rev-vdW-DF2 predicts that AlAsSe3 [Cmc21] has a net moment of 0.00 μB/atom. PBEsol gives TbNi4Cu [Cmmm] a density of 9.56 g/cm³ and a states at Fermi level of 0.86 per eV per atom. r2SCAN+rVV10 gives Ra3Sb4 [Fdd2, #43] an energy of formation of -0.99 eV/atom. G0W0 with spin-orbit coupling predicts that Mg2GeSiN4 [Pmn2_1, #31] has a theoretical band gap of 4.56 eV. r²SCAN predicts that Li7Mo12S16 [P1] (remark: the magnetic order is undecided) has a net moment of 0.02 μB/atom. r2SCAN+rVV10 predicts that the (120) surface of Te2SeO7 [Pmn21] has a surface energy of 0.44 J/m2. HSE06 predicts that RbLiSe [P4/nmm] has a theoretical band gap of 3.29 eV. Experimentally, GaN (P63mc) has a hole mass of 0.6 m_e (300 K). G0W0 from r2SCAN, with spin-orbit coupling where it matters, averaged at 300 K, over all directions gives wurtzite gallium(III) nitride (start: r²SCAN, carriers: holes) a mean hole mass by G0W0 of 1.49 mₑ.